## BiInCs3As (Ima2)
r2SCAN+rVV10 results
net moment: 0.00 μB per atom

## PtS2 (R-3m)
r2SCAN+rVV10 results
net moment: 0.00 μB per atom

## Fe4Te5 (P2/c)
r²SCAN results
net moment: 0.00 μB per atom

## Hf3LiN4 (I4/mmm)
r²SCAN results
net moment: 0.00 μB per atom

## SnF3 (R-3)
r2SCAN+rVV10 results
net moment: 0.00 μB per atom

## Sn2Cs2Te5 (C2/c)
r2SCAN+rVV10 results
net moment: 0.00 μB per atom

## Sc9ZnN10 (R3m)
r²SCAN results
remark: the magnetic order is undecided
net moment: 0.03 μB per atom

## Cu3Ge15O26 (Pm)
r²SCAN results
net moment: 0.00 μB per atom

## GaBeNS (R3m)
r²SCAN results
net moment: 0.00 μB per atom

## Bi4Ta16Y4Sb5O4 (Cmmm)
r2SCAN+rVV10 results
net moment: 0.00 μB per atom

## BeFeF4 (Cmcm)
r2SCAN+rVV10 results
remark: the magnetic order is undecided
net moment: 0.67 μB per atom

## Al2PbO4 (P2_1)
r²SCAN results
net moment: 0.00 μB per atom

## Sr2AgInAsPH2 (R3m)
r²SCAN results
net moment: 0.00 μB per atom

## WInO4 (C2/m)
GGA-PBEsol results
net moment: 0.00 μB per atom

## Lu2BaS4 (Pnma)
r²SCAN results
net moment: 0.00 μB per atom

## GaZn2HgCu3SiTe8 (P222)
HSE06 results
net moment: 0.00 μB per atom